Calculated properties

When neutral Cu at an interstitial site (Cu_i) in Ag2 Br6 Na1 Sb1 [#146] (30 atoms/cell) is calculated with r2SCAN+D3(BJ), the total magnetic moment per cell is 1 μB and the maximum local spin moment is 0.424 μB.

We ran DFT (LDA) on β′-molybdenum trioxide (remark: doubtful: it includes the strain energy of another functional's geometry) and found that its heat of formation is -2.36 eV atom⁻¹. As measured, MoO3 (orthorhombic, Pnma) has a formation enthalpy of -745 kJ/mol (298 K).

We ran DFT-PBEsol on a neutral Mg vacancy defect (Vac_Mg) (site 1 of 2) in Hf1 Mg2 O6 Sn1 [#146] (40 atoms/cell) and found that its total magnetic moment per cell is 2 μB and its maximum local spin moment is 0.249 μB.

When Cr1 Ru5 [#8] is calculated with DFT-HSE06, the N(E) within ~0.4 eV of E_F is 0.701 states/eV per atom.

When ordered OsSi0.75Ge0.25 [#146] is calculated with DFT-r2SCAN, the heat of formation is -0.25 eV atom⁻¹.

We ran r2SCAN+rVV10 on Na substituting for Ru in RuAl2 [I4/mmm] (1 in 9) and found that its energy of substitution is 4.51 eV.

When Ag8 Pt1 [#139] is calculated with r2SCAN+D3(BJ)+SOC, the computed band-gap energy is 0.00 eV.

When Fe1 Mg1 Sc2 [#123] is calculated with PBEsol+DMFT, the computed band-gap energy is 0.00 eV.

When P substituting for O (P_O) (next to 2 Ge) in melilite-type Ba2CuGe2O7 (substitution level 1/28) is calculated with r2SCAN+rVV10, the energy of substitution is 5.74 eV.

When neutral antisite P on the As sublattice (P_As) (site 2 of 5) in ordered GaP0.375As0.625 [#8] (32 atoms/cell) is calculated with DFT-r2SCAN, the mean radial displacement of the defect's first coordination shell (positive outward) is -0.055 Å and the maximum host-atom displacement is 0.065 Å.

When the (110) face of lead diselenide (PbSe2) [#205] (5.1 Å slab) is calculated with DFT-PBEsol, the ionization potential (IP) is 4.74 eV.

When Ge4 Rh1 (10-10) [#152] (3.6 Å slab) is calculated with DFT-r2SCAN, the WF is 4.74 eV.